Q: What does TASK give for oxygen vacancy near the a-HfO₂/a-In₂O₃ interface (in the amorphous In₂O₃, 1.3 Å away from interface 1) (remark: one site in one model; one charge is only metastable; the glass itself may hold the carrier; a nearby site is lower; a lower state of another sort isn't counted; a lower structure may be missing; the same calculation in HSE06 missed its lab check)?
A: The (+2/0) charge transition level above the a-In₂O₃ VBM is 2.57 eV.